Calculated properties

GW (G0W0@PBE) predicts that Li2ClF (P4/mmm, no. 123) (+3% [100] uniaxial strain, lateral dimensions fixed) has a calculated lowest direct band-gap energy E_dir of 9.566 eV. rev-vdW-DF2 gives TaPtAs2Br2 (Pm, no. 6) (uniaxial strain ∥ [010]: +1%) a near-Fermi-level density of states (DOS, window half-width ≈ 0.2 eV) of 0.389 states/eV per atom. r²SCAN predicts that Cd2SSe (P3m1, no. 156) has a calculated E_gap of 1.20 eV. PET-OMat-S (machine-learned potential) gives Pb4SSeTe2 (C2/m, no. 12) a cell volume per atom of 31.9 Å3/atom. r²SCAN predicts that La4Y2O9 (R3, no. 146) ((0001) biaxial strain, ε = +1%) (remark: without LO-TO splitting) has a top zone-centre optical mode of 537 cm⁻¹. GGA-PBEsol predicts that LaAgO2 (R-3m) (at 2.5 GPa) has a volume change of -2.309 %. GGA-PBE gives Hf2ZrTiO8 (P-4m2, no. 115) (under 1.5 GPa pressure) (remark: doubtful: the differences between the cells may be largely numerical noise or rounding) a conduction-band effective mass of 1.32 m₀. PET-OMat-S (machine-learned potential) predicts that Ga2AlP3 (P3m1, no. 156) (uniaxial strain ∥ [1-100]: +2.4%) has an energy relative to the unstrained structure of 4.582 meV/atom and a uniaxial tensile stress (negative in compression) of 2.951 GPa. PET-OMat-S (machine-learned potential) predicts that HfTaTi2O8 (Pmmm, no. 47) has a G_H of 94.67 GPa, a modulus of elasticity (Hill average) of 246.8 GPa, a ν_H of 0.303, a longitudinal acoustic velocity (polycrystalline average) of 6.951 km/s, a transverse sound velocity v_t of the polycrystalline aggregate of 3.692 km/s and an elastic Debye temperature θ_D of 542.3 K. GGA-PBEsol gives RhCo (R-3m, no. 166) a near-Fermi-level density of states (DOS, window half-width ≈ 0.2 eV) of 1.290 states/eV per atom, a mean carrier speed at the Fermi energy of 3.456 10⁵ m/s, a spin polarization ratio near the Fermi energy of -13.79 % and a maximum site-projected spin moment of 1.670 Bohr magnetons. GGA-PBE gives HfMoO5 (Pm) (+1.5% biaxial strain in the (001) plane) (remark: doubtful: the k-points may have missed a band edge, or a crossing of bands) a conduction-band effective mass of 0.93 m₀. PET-OMat-S+D3(BJ) (machine-learned potential) predicts that W4S3Se5 (P3m1, no. 156) ((0001) biaxial strain, ε = +1%) has a cell volume per atom of 19.3 Å3/atom.